Computed values

Formula & Case & Theory & Remark & Al-Si bond length (2 nearest Si atoms) [Å] & Radial force constant k$_{r}$ between Al and each of its 2 nearest Si neighbours [eV/Å²] & Distance from Al to each of its 3rd to 4th closest Si neighbors [Å] & Radial force constant per pair for the 3rd to 4th shortest Al–Si distances [eV/Å²] & Separation between aluminum and its 5th closest neighboring silicon atom [Å] & Al–Si stretching force constant for the 5th nearest Si atom [eV/Å²] \\
\hline
4H-SiC & Al in an interstitial position, 4H host, defect charge +1 & HSE06 & from a small supercell, whose images affect the defect strongly & 2.35 & 9.7 & 2.39 & 8.4 & 2.46 & 6.3 \\